Computed values

SrHOI (C2/m, monoclinic), neutral strontium vacancy, 32 atoms per supercell | DFT (PBEsol) | mean outward shift of the defect site's first shell of neighbours: 0.576 Å | largest shift of a host atom: 0.700 Å
Ta₂NbWRu₂ (Cmmm, orthorhombic), neutral tantalum vacancy, 24 atoms per supercell | r2SCAN meta-GGA | mean outward shift of the defect site's first shell of neighbours: 0.030 Å | largest shift of a host atom: 0.124 Å
MgAu₂O₄ (C2/c, monoclinic), neutral antisite gold on the magnesium sublattice, 28 atoms per supercell | HSE06 hybrid DFT | mean outward shift of the defect site's first shell of neighbours: 0.062 Å | largest shift of a host atom: 0.334 Å
Ga5Al2Sb7 (R3m), neutral Al-on-Sb antisite (site 6 of 7), 42-atom cell | r2SCAN meta-GGA | mean outward shift of the defect site's first shell of neighbours: -0.126 Å | largest shift of a host atom: 0.156 Å
K2ZnPo2 (Ibam), neutral K vacancy, 30-atom cell | r2SCAN meta-GGA | mean outward shift of the defect site's first shell of neighbours: -0.019 Å | largest shift of a host atom: 0.146 Å
Pd₄CuSn (C2/m, monoclinic), neutral copper vacancy, 36 atoms per supercell | r2SCAN meta-GGA | mean outward shift of the defect site's first shell of neighbours: -0.008 Å | largest shift of a host atom: 0.081 Å
ScTi₅Co₆ (Immm, orthorhombic), neutral titanium vacancy (site 1 of 3), 24 atoms per supercell | r2SCAN meta-GGA | mean outward shift of the defect site's first shell of neighbours: 0.155 Å | largest shift of a host atom: 0.226 Å
Mg₂Cd₄S₃Se₃ (P2/m, monoclinic), neutral magnesium vacancy, 24 atoms per supercell | r2SCAN meta-GGA | mean outward shift of the defect site's first shell of neighbours: 0.093 Å | largest shift of a host atom: 0.267 Å
Pt3Au (Pmmm), neutral Au-on-Pt antisite (next to 2 Au and 10 Pt), 32-atom cell | r2SCAN meta-GGA | mean outward shift of the defect site's first shell of neighbours: 0.021 Å | largest shift of a host atom: 0.031 Å
K₂TiRuO₆ (Fm-3m, cubic), neutral titanium vacancy, 40 atoms per supercell | r2SCAN meta-GGA | mean outward shift of the defect site's first shell of neighbours: 0.198 Å | largest shift of a host atom: 0.249 Å
Sr2HgO2Br2 (C2/m), neutral Hg vacancy, 28-atom cell | HSE06 hybrid DFT | mean outward shift of the defect site's first shell of neighbours: 0.159 Å | largest shift of a host atom: 0.159 Å
Ag2CuSnSe4 (I-4), neutral Sn vacancy, 32-atom cell | r2SCAN meta-GGA | mean outward shift of the defect site's first shell of neighbours: -0.210 Å | largest shift of a host atom: 0.271 Å